- Co6ZrVGe5 (P-6m2): PBEsol ρ 8.645 g/cm³, average nearest-neighbor distance 2.444 angstrom, unit cell dimension a 4.936 angstrom, c lattice constant 7.820 angstrom, ⟨dNN⟩ (V site, 6-fold coordination) 2.424 angstrom
- VNb2CN2 (C2): PET-MAD-S 1.6 (machine-learned potential) lowest zone-centre optic mode frequency (negative when imaginary) 276.5 cm⁻¹